First-principles data

* Cs2MnNiI6 [P-3m1], uniaxial strain ε = -1.2% along [1-100]: DFT-PBE net magnetic moment 0.3 μB per atom
* AgBiSeTe [R3m], (11-20)-plane biaxial strain: +1.2%: CHGNet 0.3.0 (machine-learned potential) volume 33 Å³ per atom
* Ge2As2Te5 [P-3m1], uniaxial strain ε = +0.75% along [11-20]: rev-vdW-DF2 lattice constant a 4.153 Å, lattice constant c 16.62 Å, density 6.212 g/cm³, mean distance to the nearest neighbour 2.915 Å, shortest distance from As to its first shell of neighbours 2.855 Å, longest distance from As to its first shell of neighbours 3.033 Å [experiment: unstrained Ge2As2Te5 (trigonal, P-3m1): a = 4.084, c = 17.01 Å, density = 6.3 g/cm³ (X-ray density)]
* Ti3MoSi8 [P2/m]: PET-OMAD-S (machine-learned potential) formation energy -0.5 eV per atom